First-principles data

compound & symmetry & functional & remark & result \\
\hline
HgPbSeTe & #160 & PBE+D3(BJ) & - & formation energy per atom -0.09 eV per atom \\
Mn3Fe2Ba3O12 & #189 & r2SCAN meta-GGA & - & total magnetic moment per atom 0.92 μ_B/atom \\
RhRu & #166 & DFT (PBEsol) & - & D(E) averaged from about 0.2 eV below to about 0.2 eV above EF 0.986 states/eV per atom; ⟨vF⟩ 6.364 10⁵ m/s \\
AlY2P3 & #187 & RPBE & doubtful: it includes the strain energy of another functional's geometry & formation energy per atom -0.94 eV per atom \\